Within vdW-DF2, ZrCl4 adsorbed on TiN(111), with a full layer of NH in the places of the next N (coverage 1.08 per nm², intact) (remark: an idealized termination) is found to have a closest bonding distance of adsorbate Zr to surface N of 2.40 Å.